DFT results

DFT (PBEsol) predicts that Sr-doped polar orthorhombic Hf₀.₅Zr₀.₅O₂ (Pca2₁) with Sr on 3.12% of cation sites and charge-compensating vacancies on 1.56% of O sites (cell and ions relaxed to zero stress, single Zr₁₆Hf₁₅SrO₆₃ SQS cell) (remark: not checked against measurements) has a mean optical permittivity of 5.27.